Crystal; Case; Method; Remark; Result
uncovered (110) face of tungsten; "surface W atom (bonded to 10 W, and to 2 C of the adsorbate; 0.2 Å above the adsorbate-free surface's top heavy atom) beside reacted tricarbonyl(2,3-dimethylbutadiene)ruthenium (split into C8H10O2Ru (on W) and CO (on W)), coverage = 0.88/nm2"; r2SCAN ΔSCF on r2SCAN+rVV10 geometries; "its lab check passed, but had no case like this; other products may be lower"; "EB(W 4f7/2) (EF = 0, calibrated to one experimental line) 31.22 eV; binding energy offset of the tungsten 4f7/2 photoemission peak from the substrate's own peak -0.17 eV; initial-state contribution to the W 4f7/2 core-level shift relative to the substrate peak -0.15 eV; final-state contribution to the W 4f7/2 core-level shift relative to the substrate peak -0.02 eV"
amorphous InGaZnO_x (In/Ga/Zn molar ratio 1/1/4); "In atom (bonded to 6 O; 3.86 Å from the defect) at interstitial H (charge -1; as H on metal; nearest metals In at 1.8 Å, Ga at 2.4 Å, Zn at 2.6 Å, Zn at 2.7 Å and Ga at 3.3 Å)"; HSE06 on r2SCAN geometries; "such values missed their lab check, which had only other elements; a learned potential made the glass; usually not the lowest form at this charge"; C_Q (e²qQ/h) of ¹¹⁵In 95 MHz